r2SCAN meta-GGA predicts that an O atom (bonded to 2 In and 1 Ga; 3.44 Å from the defect) at an O vacancy holding one H (charge +1; as H on metal; the missing O was bonded to 2 In, 1 Ga and 1 Zn; nearest metals In at 2.0 Å, In at 2.1 Å, Ga at 2.7 Å, Zn at 2.9 Å and Zn at 3.0 Å) in amorphous indium gallium zinc oxide with an atomic ratio of In:Ga:Zn = 3:2:1 (remark: such values missed their lab check; a learned potential made the glass) has a quadrupole coupling C_Q of ¹⁷O of 4.03 MHz and a field-gradient asymmetry η of 0.45. rev-vdW-DF2 gives the band of the Si-Cl stretch of Cl bonded to Si (one mode per cell) at the reacting site before the step Cl* + H* → HCl(g) (at neighbouring atoms of two dimers in one row (Si-Cl and Si-H)) on otherwise clean Si0.75Ge0.25(001)-2×1 (cell covering 2.4 square nanometres) a mean length of the stretching bonds of 2.114 Å. r2SCAN meta-GGA gives an O vacancy with added F near the interface of amorphous La2O3 on amorphous SiO2 (0.5 Å into the amorphous La2O3 from interface 1) (remark: one site in one model; not checked against measurements) a passivation reaction energy (negative if exothermic) exchanging atoms with F2 molecules (Fermi level at mid-gap of amorphous La2O3) of -5.73 eV and a passivation reaction energy (negative if exothermic) from HF, releasing 1/2 H2 (Fermi level at mid-gap of amorphous La2O3) of -2.92 eV. r²SCAN+rVV10 gives orthorhombic Pca2_1 HfO<sub>2</sub>:Sr (3.12% of cation sites) with compensating vacancies on 1.56% and additional uncompensated vacancies on 3.12% of the O sites (no applied stress, one SQS realization with cell contents Hf<sub>31</sub>SrO<sub>61</sub>) an effective coordination number of Sr of 6.1, a mean bond length of Sr of 2.433 Å, an effective coordination number of Hf of 6.4, a mean bond length of Hf of 2.125 Å, an effective coordination number of O of 3.4 and a mean bond length of O of 2.127 Å.